DD-RSH-CAM gives a Ru dopant on a Sc site in thortveitite (O7Sc2Si2) (substitution level 1/8) a calculated widest gap near the Fermi level of 5.429 eV, a calculated gap between filled and empty levels of 5.429 eV, a net spin moment of the cell of 1 μB and a largest spin moment on one atom of 0.782 μB.